First-principles data

TaGe (space group #216) | RPA@r2SCAN | formation energy per atom: 1.08 eV per atom
LaCuAg3Si2 (space group Amm2) | OFR2 (remark: doubtful: it includes the strain energy of another functional's geometry) | formation energy per atom: -0.31 eV per atom
LaAu7O12 (space group #204) | AM05 (remark: doubtful: it includes the strain energy of another functional's geometry) | formation energy per atom: -0.47 eV per atom
Hf2TiSe6 (space group #12) | r2SCAN+rVV10 | formation energy per atom: -1.45 eV per atom